Calculated properties

Zr2HfS2Se4 (space group P3m1) (under biaxial strain of -1.5% in the (0001) plane) was studied in rVV10, where its volume per atom equals 24.4 Å³/atom.
Sn8S4SeTe3 (space group C2/m) (uniaxial strain ε = +2% along [001]) was studied in DFT (PBEsol), where its volume per atom equals 26.7 Å³/atom.
Within DFT (PBEsol), Mn3CoNi4 (space group I4/mmm) is found to have a volume per atom of 10.5 Å³/atom.
Within MACE-MPA-0 (machine-learned potential), Sr2CaIrS6 (space group P21/c) is found to have a volume per atom of 23.2 Å³/atom.